Simulation summary

P21/c phase of HfO₂, clamped to the polar phase's (001) plane at +1% biaxial strain, in its own lowest orientation / r²SCAN (remark: not checked against measurements) / energy relative to the polar Pca21 film -55.6 meV per formula unit